Simulation summary

formula, system, theory, remark, A_iso(¹⁷⁷Hf) [MHz], ¹⁷⁷Hf dipolar HFC A_dip (A∥ = A_iso + 2A_dip) [MHz]
hafnon (HfSiO₄), "N-on-O substitution paired with a vacant O site, charge 0, spin 1/2, about Cs symmetry, nucleus: Hf with 6 O at 2.05 to 2.26 Å and 1 N at 2.11 Å, 3.05 Å from the atom with the most spin", PBEsol on HSE06 geometries, this charge is never the stable one; the isotropic part lacks core polarization, -9.88, 1.60